First-principles data

W<sub>3</sub>MoSe<sub>8</sub> (Pmm2), (010) biaxial strain, ε = +4.5%
functional: PET-OMAD-S+D3(BJ) (machine-learned potential)
energy relative to the unstrained cell: 54.72 meV/atom
mean in-plane stress, positive in tension: 9.649 GPa

Ni<sub>2</sub>AlSb (P4mm), +3% biaxial strain in (100), no Poisson relaxation
functional: GGA-PBE
remark: doubtful
energy relative to the unstrained cell: 20.93 meV/atom

8H-SiC, uniaxial strain ∥ [1-100]: +1%, transverse dimensions constant
functional: GFN1-xTB (tight binding)
energy relative to the unstrained cell: 1.389 meV/atom
uniaxial stress, positive in tension: 3.920 GPa

L12 Ni3Fe (Pm-3m), +2% biaxial strain in the (001) plane
functional: MACE-MPA-0 (machine-learned potential)
energy relative to the unstrained cell: 7.346 meV/atom
mean in-plane stress, positive in tension: 4.991 GPa

Ba<sub>2</sub>YNbO<sub>6</sub> (Fm-3m), [110], [001] shear strain component = +5.4%
functional: GGA-PBE
energy relative to the unstrained cell: 8.219 meV/atom
shear stress: 3.635 GPa

Cd<sub>3</sub>ZnTe<sub>4</sub> (Cm), (001) biaxial strain, ε = +3%
functional: r2SCAN meta-GGA
remark: doubtful
energy relative to the unstrained cell: 10.19 meV/atom

gamma-CuBr (F-43m), +1.6% uniaxial strain along [110]
functional: GGA-PBEsol
energy relative to the unstrained cell: 0.597 meV/atom
uniaxial stress, positive in tension: 0.590 GPa

α-CdO4S (Pmn2_1), uniaxial strain ε = -1.5% along [001]
functional: GGA-PBE
energy relative to the unstrained cell: 0.725 meV/atom
uniaxial stress, positive in tension: -0.860 GPa

low quartz (SiO<sub>2</sub>), uniaxial strain ∥ [1-100]: +2%
functional: AM05
energy relative to the unstrained cell: 0.825 meV/atom
uniaxial stress, positive in tension: 1.467 GPa

Zn<sub>2</sub>SeTe (R3m), (0001) biaxial strain, ε = +2.4%
functional: Stillinger-Weber (force field)
energy relative to the unstrained cell: 12.38 meV/atom
mean in-plane stress, positive in tension: 3.003 GPa

Ag3In4 (I4/mmm), -1.5% biaxial strain in the (001) plane
functional: PET-OMat-S (machine-learned potential)
energy relative to the unstrained cell: 2.075 meV/atom
mean in-plane stress, positive in tension: -1.116 GPa

TiVO<sub>4</sub> (I-4m2), uniaxial strain ∥ [001]: -3.6%
functional: MACE-MPA-0 (machine-learned potential)
energy relative to the unstrained cell: 5.193 meV/atom
uniaxial stress, positive in tension: -3.958 GPa